Crystal & Space group & System & Functional & Result \\
\hline
Ge$_{2}$N$_{2}$O & Imm2, #44 & -1.5% uniaxial deformation along [010] & PBEsol+D3(BJ) & strain energy E$_{s}$ 1.414 meV per atom; stress along the uniaxial loading direction (positive for tension) -1.991 GPa \\
beta-MoGe2 & I4/mmm & -0.5% biaxial strain in the (001) plane & PET-MAD-S 1.6 (machine-learned potential) & strain energy E$_{s}$ 0.892 meV per atom; ⟨σ$_{∥}$⟩ (tension positive) -1.910 GPa \\